Simulation summary

| Formula | Symmetry | System | Functional | Remark | Result |
|---|---|---|---|---|---|
| Al3Ga2N3P2 | R3m, rhombohedral | under an applied pressure of 7.5 GPa | r²SCAN | - | calculated band gap 0.00 eV |
| AgCoTi | I4mm, tetragonal | - | HSE12s | doubtful: differences from other cells or methods may come from unequal k-meshes, smearings or other settings | lowest optical phonon at the zone centre (negative if imaginary) 154.0 cm⁻¹ |
| YLaO2F2 | P4mm, tetragonal | - | r²SCAN+D3(BJ) | - | static dielectric constant 14.4 |
| Al2MoW | Pm, monoclinic | - | MACE-MPA-0 (machine-learned potential) | - | shear modulus (Hill average) 73.00 GPa; Young's modulus (Hill average) 196.2 GPa; Poisson's ratio (Hill average) 0.343; longitudinal speed of sound in a polycrystal 5.779 km/s; transverse speed of sound in a polycrystal 2.822 km/s; elastic Debye temperature 381.7 K |